Simulation summary

DFT (PBEsol) run on Au3Zn2 in Immm finished: B0 = 148 GPa